Calculated properties

h-BN, fluorine interstitial / r2SCAN+rVV10 with HSE06 band edges + a polaron self-interaction correction (remark: a lower state may be missing; such peaks were too low in GaN) / vertical emission energy for radiative electron capture by the 0 state 3.09 eV
GaP, copper-for-gallium substitution / r2SCAN with HSE06 band edges (remark: such peaks were too low in GaN; this method missed its lab check on levels) / vertical emission energy for radiative electron capture by the -1 state 1.10 eV
diamond (C), tungsten on a lattice site / r2SCAN with HSE06 band edges (remark: such peaks were too low in GaN) / vertical emission energy for radiative electron capture by the +1 state 3.75 eV
rhombohedral NbLiO3 (R3c), arsenic-for-niobium substitution / r2SCAN with HSE06 band edges (remark: such peaks were too low in GaN) / luminescence peak if a centre of charge -2 captures a hole radiatively 2.39 eV
rhombohedral YOF, magnesium-for-yttrium substitution / r2SCAN with HSE06 band edges (remark: such peaks were too low in GaN; this method missed its lab check on levels) / vertical emission energy for radiative electron capture by the 0 state 3.59 eV
B-Ta2O5 (C2/c), interstitial Pd / r2SCAN with HSE06 band edges (remark: a lower state may be missing; such peaks were too low in GaN) / vertical emission energy for radiative electron capture by the +3 state 1.49 eV
alpha-AlF3 (R-3c), Ru on Al's site / r2SCAN with HSE06 band edges (remark: such peaks were too low in GaN) / vertical emission energy for radiative electron capture by the +1 state 5.22 eV
ordered Hf0.5Zr0.5O2 (Cmmm), gold-for-zirconium substitution / r2SCAN with HSE06 band edges (remark: such peaks were too low in GaN) / luminescence peak if a centre of charge -2 captures a hole radiatively 1.75 eV
rhombohedral MoS2, magnesium-for-molybdenum substitution / r2SCAN+rVV10 with HSE06 band edges (remark: a lower state may be missing; such peaks were too low in GaN) / luminescence peak if a centre of charge -2 captures a hole radiatively 0.84 eV
tetragonal TiPbO3 (P4mm), chromium-for-titanium substitution / r2SCAN with HSE06 band edges (remark: such peaks were too low in GaN; this method missed its lab check on levels) / vertical emission energy for radiative electron capture by the 0 state 0.71 eV
alpha-quartz GeO2, ruthenium interstitial / r2SCAN with HSE06 band edges (remark: a lower state may be missing; an unsure finite-size correction; such peaks were too low in GaN) / vertical emission energy for radiative electron capture by the +3 state 2.13 eV
ordered Sc0.125Al0.875N (Cm), zirconium-for-aluminum substitution, atomically ordered alloy, substitution at the 2a Wyckoff site, 4 neighbouring N atoms, average site–N distance 1.91 Å / r2SCAN with HSE06 band edges (remark: such peaks were too low in GaN; this method missed its lab check on levels) / luminescence peak if a centre of charge 0 captures a hole radiatively 3.48 eV